Simulation summary

With transition-state theory on r2SCAN+rVV10 (no better than guessing on published processes), we obtain for the initial uptake of bis(ethylcyclopentadienyl)ruthenium with no inhibitor on bare TiC(100) versus methylated amorphous SiO2 (a model of SiOCH), with 2.8 Si-CH3 and 1.4 OH per nm² (under 10 Pa of precursor) (remark: this method missed its lab check on sticking probabilities; first steps on ideal surfaces, not a film's selectivity; one patch of a glass that a learned potential made; the limits are for a further step that takes 1 s or no time; the slab may have a lower form; this approach missed its lab check on selectivity; uptake on SiOCH may be too high) a lower-bound log₁₀ uptake-rate ratio, TiC(100)/SiOCH, at 150 °C of 6.3, a lower-bound log₁₀ uptake-rate ratio, TiC(100)/SiOCH, at 250 °C of 7.5, a lower-bound log₁₀ uptake-rate ratio, TiC(100)/SiOCH, at 350 °C of 5.4, an upper-bound log10 uptake-rate ratio TiC(100)/SiOCH at 150 °C of 18.0, an upper-bound log10 uptake-rate ratio TiC(100)/SiOCH at 250 °C of 13.7 and an upper-bound log10 uptake-rate ratio TiC(100)/SiOCH at 350 °C of 10.7.